First-principles data

DFT-r2SCAN predicts that VZn (P4/mmm) has a number of 3d electrons per vanadium atom in filled states of 4.2, a vanadium 3d band centre (filled states only, Fermi level at zero) of -1.36 eV, a number of 3d electrons per zinc atom in filled states of 9.9 and a zinc 3d band centre (filled states only, Fermi level at zero) of -7.18 eV.
DFT-r2SCAN predicts that Y4GaPS2 (P2/m) has a number of 4d electrons per yttrium atom in filled states of 2.0, a number of 4s electrons per gallium atom in filled states of 1.2, a gallium 4s band centre (filled states only, Fermi level at zero) of -5.97 eV, a number of 4p electrons per gallium atom in filled states of 2.4, a gallium 4p band centre (filled states only, Fermi level at zero) of -1.06 eV and a number of 3p electrons per phosphorus atom in filled states of 4.0.
DFT-r2SCAN predicts that MgAu3In (Cm) has a number of 5d electrons per gold atom in filled states of 9.7, a gold 5d band centre (filled states only, Fermi level at zero) of -5.03 eV, a number of 5s electrons per indium atom in filled states of 1.4, an indium 5s band centre (filled states only, Fermi level at zero) of -6.19 eV, a number of 5p electrons per indium atom in filled states of 2.7 and an indium 5p band centre (filled states only, Fermi level at zero) of -3.98 eV.
r2SCAN+rVV10 gives Tl2Sn2S5 (C2/c) a number of 6s electrons per thallium atom in filled states of 1.9, an occupied Tl 6s band center relative to the valence band maximum of -3.79 eV, a number of 6p electrons per thallium atom in filled states of 0.9, a number of 5s electrons per tin atom in filled states of 1.2, an occupied Sn 5s band center relative to the valence band maximum of -8.05 eV and a number of 5p electrons per tin atom in filled states of 2.0.
DFT-r2SCAN predicts that Sr2Pt2Al (Fdd2) has a number of 5d electrons per platinum atom in filled states of 9.3, a platinum 5d band centre (filled states only, Fermi level at zero) of -3.25 eV, a number of 3p electrons per aluminum atom in filled states of 2.6 and an aluminum 3p band centre (filled states only, Fermi level at zero) of -2.70 eV.
r2SCAN+rVV10 gives Rb3Y2CrSe6 (C2/m) a number of 4p electrons per rubidium atom in filled states of 6.0, an occupied Rb 4p band center relative to the valence band maximum of -10.87 eV, a number of 4d electrons per yttrium atom in filled states of 1.7, a number of 3d electrons per chromium atom in filled states of 4.6, an occupied Cr 3d band center relative to the valence band maximum of -1.76 eV and a number of 4p electrons per selenium atom in filled states of 4.9.
DFT-r2SCAN predicts that LaPtP (P-6m2) has a number of 5d electrons per lanthanum atom in filled states of 2.0, a lanthanum 5d band centre (filled states only, Fermi level at zero) of -3.24 eV, a number of 4f electrons per lanthanum atom in filled states of 0.2, a lanthanum 4f band centre (filled states only, Fermi level at zero) of -2.29 eV, a number of 5d electrons per platinum atom in filled states of 8.9 and a platinum 5d band centre (filled states only, Fermi level at zero) of -3.80 eV.
DFT-r2SCAN gives Y3MgRh4 (R-3m) a number of 4d electrons per yttrium atom in filled states of 2.1, an yttrium 4d band centre (filled states only, Fermi level at zero) of -2.57 eV, a number of 4d electrons per rhodium atom in filled states of 8.5 and a rhodium 4d band centre (filled states only, Fermi level at zero) of -2.33 eV.
DFT-r2SCAN gives MgCdGe2P4 (I-4) a number of 4d electrons per cadmium atom in filled states of 10, an occupied Cd 4d band center relative to the valence band maximum of -8.21 eV, a number of 4s electrons per germanium atom in filled states of 1.3, an occupied Ge 4s band center relative to the valence band maximum of -9.76 eV, a number of 4p electrons per germanium atom in filled states of 2.4 and a number of 3p electrons per phosphorus atom in filled states of 4.1.
DFT-r2SCAN gives Ru2FeGa (P4/mmm) a number of 4d electrons per ruthenium atom in filled states of 7.4, a ruthenium 4d band centre (filled states only, Fermi level at zero) of -2.43 eV, a number of 3d electrons per iron atom in filled states of 6.4, an iron 3d band centre (filled states only, Fermi level at zero) of -3.38 eV, a number of 4s electrons per gallium atom in filled states of 1.0 and a gallium 4s band centre (filled states only, Fermi level at zero) of -7.51 eV.
r2SCAN+rVV10 predicts that CaZrBi2 (R-3m) has a number of 4d electrons per zirconium atom in filled states of 2.8, a zirconium 4d band centre (filled states only, Fermi level at zero) of -2.33 eV, a number of 6s electrons per bismuth atom in filled states of 1.7, a bismuth 6s band centre (filled states only, Fermi level at zero) of -10.91 eV, a number of 6p electrons per bismuth atom in filled states of 4.1 and a bismuth 6p band centre (filled states only, Fermi level at zero) of -2.39 eV.
DFT-r2SCAN gives Ti7SiN8 (Fm-3m) a number of 3d electrons per titanium atom in filled states of 2.5, a titanium 3d band centre (filled states only, Fermi level at zero) of -3.80 eV, a number of 3p electrons per silicon atom in filled states of 0.9, a silicon 3p band centre (filled states only, Fermi level at zero) of -7.69 eV, a number of 2p electrons per nitrogen atom in filled states of 4.2 and a nitrogen 2p band centre (filled states only, Fermi level at zero) of -5.62 eV.
DFT-r2SCAN predicts that La2MnC2 (C2/m) has a number of 5d electrons per lanthanum atom in filled states of 2.1, a number of 4f electrons per lanthanum atom in filled states of 0.2, a lanthanum 4f band centre (filled states only, Fermi level at zero) of -1.91 eV, a number of 3d electrons per manganese atom in filled states of 5.7, a manganese 3d band centre (filled states only, Fermi level at zero) of -2.20 eV and a number of 2p electrons per carbon atom in filled states of 3.2.
r2SCAN+rVV10 gives C10H16ClN (P2_1) a number of 3p electrons per chlorine atom in filled states of 5.7 and an occupied Cl 3p band center relative to the valence band maximum of -0.61 eV.
DFT-r2SCAN gives LuCuGa2 (Cmcm) a number of 4s electrons per gallium atom in filled states of 1.1, a gallium 4s band centre (filled states only, Fermi level at zero) of -7.05 eV, a number of 4p electrons per gallium atom in filled states of 2.4 and a gallium 4p band centre (filled states only, Fermi level at zero) of -3.46 eV.
DFT-r2SCAN gives Ti2CuGa2 (P4/mbm) a number of 4p electrons per gallium atom in filled states of 2.6 and a gallium 4p band centre (filled states only, Fermi level at zero) of -3.13 eV.
r2SCAN+rVV10 predicts that C6H11Cl5OZr (P-1) has a number of 4d electrons per zirconium atom in filled states of 2.0, an occupied Zr 4d band center relative to the valence band maximum of -2.02 eV, a number of 1s electrons per hydrogen atom in filled states of 0.8, an occupied H 1s band center relative to the valence band maximum of -3.72 eV, a number of 2p electrons per carbon atom in filled states of 2.9 and an occupied C 2p band center relative to the valence band maximum of -3.03 eV.
r2SCAN+rVV10 gives SrCa2ZnSe4 (Cmcm) a number of 3d electrons per zinc atom in filled states of 10, an occupied Zn 3d band center relative to the valence band maximum of -6.77 eV, a number of 4p electrons per selenium atom in filled states of 5.4 and an occupied Se 4p band center relative to the valence band maximum of -1.81 eV.
r2SCAN+rVV10 gives 1T-GeI2 a number of 4s electrons per germanium atom in filled states of 2.0, an occupied Ge 4s band center relative to the valence band maximum of -6.54 eV, a number of 4p electrons per germanium atom in filled states of 1.9, a number of 5p electrons per iodine atom in filled states of 5.1 and an occupied I 5p band center relative to the valence band maximum of -2.10 eV.
DFT-r2SCAN predicts that Ti2Ta2In (I4/mmm) has a number of 5p electrons per indium atom in filled states of 2.6 and an indium 5p band centre (filled states only, Fermi level at zero) of -2.61 eV.
DFT-r2SCAN gives LaFe2GeN (Cmcm) a number of 5d electrons per lanthanum atom in filled states of 1.9, a lanthanum 5d band centre (filled states only, Fermi level at zero) of -3.10 eV, a number of 4f electrons per lanthanum atom in filled states of 0.2, a lanthanum 4f band centre (filled states only, Fermi level at zero) of -2.23 eV, a number of 3d electrons per iron atom in filled states of 6.5 and an iron 3d band centre (filled states only, Fermi level at zero) of -3.05 eV.
r2SCAN+rVV10 predicts that Ba2InBi3 (Pnma) has a number of 5p electrons per barium atom in filled states of 6.0, a barium 5p band centre (filled states only, Fermi level at zero) of -14.10 eV, a number of 5s electrons per indium atom in filled states of 1.4, an indium 5s band centre (filled states only, Fermi level at zero) of -5.34 eV, a number of 5p electrons per indium atom in filled states of 2.0 and a number of 6s electrons per bismuth atom in filled states of 1.8.
r2SCAN+U gives BiMg30MnO32 (P4/mmm) a number of 2p electrons per oxygen atom in filled states of 5.5 and an occupied O 2p band center relative to the valence band maximum of -6.81 eV.
DFT-r2SCAN predicts that La3Co4Ga4 (I-43m) has a number of 4s electrons per gallium atom in filled states of 1.2, a gallium 4s band centre (filled states only, Fermi level at zero) of -6.40 eV, a number of 4p electrons per gallium atom in filled states of 2.3 and a gallium 4p band centre (filled states only, Fermi level at zero) of -2.21 eV.